First-principles data

Crystal	Symmetry	Method	Remark	ΔE_mix vs. Cm InGa4As4Sb and Cm InGa4N4Sb [meV per atom]
InGa4As2N2Sb	Cm	SCAN+rVV10	doubtful: it includes the strain energy of another functional's geometry	70.94
InGa4As3NSb	Cm	r2SCAN meta-GGA	-	39.10